DFT results

Crystal & Symmetry & System & Functional & Remark & Result \\
\hline
Zn3Hg2S2Te3 & Cm, #8 & Al substitutional on Zn (site 1 of 3), 1 in 9 & HSE06+D3(BJ) & doubtful & net spin moment of the cell 0.000 μB; largest spin moment on one atom 0.000 μB \\
Ti2Sn2S7Se & P3m1 & Ta substituting for Sn (site 2 of 2), 1 in 6 & PBE+D3(BJ) & doubtful & net spin moment of the cell 0.380 μB; largest spin moment on one atom 0.071 μB \\
CdPtF6 & R-3 & neutral Cd vacancy, 32-atom cell & DFT-r2SCAN & - & net spin moment of the cell 2 μB; largest spin moment on one atom 0.242 μB \\
rock-salt LiCl & - & Mg substitutional on Li, 1 in 27 & r2SCAN+D3(BJ)-ATM & - & net spin moment of the cell 1 μB; largest spin moment on one atom 0.319 μB \\
tetragonal WO3 & P4/ncc, #130 & vanadium substitutional on W, 1 in 8 & DFT-PBEsol & doubtful & net spin moment of the cell 0.417 μB; largest spin moment on one atom 0.055 μB \\
Al2InScN4 & I-4, #82 & Cd substitutional on Al (site 1 of 2), under -1% of biaxial strain in the (001) plane, 25% Cd & DFT-PBEsol & - & net spin moment of the cell 0.992 μB; largest spin moment on one atom 0.148 μB \\
spinel Zn2SnO4 & Fd-3m & neutral Zn vacancy, 28-atom cell & DFT-PBEsol & - & net spin moment of the cell 1.999 μB; largest spin moment on one atom 0.146 μB \\
GaScN2 & P3m1, #156 & neutral Sc monovacancy, 36-atom cell & DFT-r2SCAN & - & net spin moment of the cell 3.001 μB; largest spin moment on one atom 0.562 μB \\
MoSTe & - & Br substitutional on Te in a sheet, 1 in 12 & DFT-HSE06 & doubtful & net spin moment of the cell 1 μB \\
wurtzite AlN & - & Sn substitutional on Al, 1 in 18 & DFT-PBE & - & net spin moment of the cell 0.926 μB; largest spin moment on one atom 0.139 μB \\
beta-Si3N4 & P63/m, #176 & C substitutional on N (site 2 of 2), 1 in 16 & DFT (LDA) & - & net spin moment of the cell 1 μB; largest spin moment on one atom 0.704 μB \\
Zn3Cd2S5 & R3m, #160 & Sb substitutional on S (site 1 of 5), 20% Sb & DFT-PBE & doubtful & net spin moment of the cell 0.224 μB; largest spin moment on one atom 0.091 μB \\
GeSi11 & Cm, #8 & neutral Si monovacancy (site 9 of 11), 36-atom cell & DFT (LDA) & doubtful & net spin moment of the cell 0.500 μB; largest spin moment on one atom 0.236 μB \\
AlInScN3 & Cc, #9 & Zn substitutional on Al, 1 in 6 & DFT-PBE & - & net spin moment of the cell 1 μB; largest spin moment on one atom 0.247 μB \\
VTiHf2O8 & Pm, #6 & Ta substitutional on Hf (site 1 of 2), 1 in 4 & r2SCAN+rVV10 & - & net spin moment of the cell 3 μB; largest spin moment on one atom 1.389 μB \\
NiK2F4 & Fmmm, #69 & neutral H interstitial defect, 28-atom cell & PBEsol+U & - & net spin moment of the cell 1 μB; largest spin moment on one atom 1.837 μB \\
calcite-type AlBO3 & - & Hg substitutional on Al, 1 in 8 & DFT-PBE & - & net spin moment of the cell 0.998 μB; largest spin moment on one atom 0.191 μB \\
Mg6S5Se & P3m1, #156 & Sb substitutional on Se, 1 in 4 & DFT-r2SCAN & doubtful: the moment doesn't fit the electron count, so bands are partly filled on this k-mesh & net spin moment of the cell 0.778 μB; largest spin moment on one atom 0.241 μB \\
Sn3GeO8 & Pmmm, #47 & N substitutional on O (site 3 of 4), 1 in 16 & DFT-r2SCAN & - & net spin moment of the cell 1 μB; largest spin moment on one atom 0.623 μB \\
Mg4NaRb3F12 & Im-3m, #229 & neutral H interstitial defect, 40-atom cell & DFT-PBE & - & net spin moment of the cell 1 μB \\
TiZrO4 & I-4m2, #119 & neutral O monovacancy (next to 2 Ti and 1 Zr), under -1% of biaxial strain in the (001) plane, 30-atom cell & DFT-PBE & doubtful: the moment doesn't fit the electron count, so bands are partly filled on this k-mesh & net spin moment of the cell 1.111 μB; largest spin moment on one atom 0.387 μB \\
TiZrPb2O6 & Pmm2, #25 & F substitutional on O (next to 2 Ti), 1 in 24 & DFT-r2SCAN & doubtful & net spin moment of the cell 0.964 μB \\
Zn4MgO5 & R3m, #160 & N substitutional on O (site 4 of 5), 20% N & DFT-r2SCAN & - & net spin moment of the cell 0.992 μB; largest spin moment on one atom 0.659 μB \\
HfGeO4 & I41/a, #88 & neutral Hf monovacancy, 24-atom cell & DFT-PBE & doubtful: the moment doesn't fit the electron count, so bands are partly filled on this k-mesh & net spin moment of the cell 2.91 μB; largest spin moment on one atom 0.607 μB \\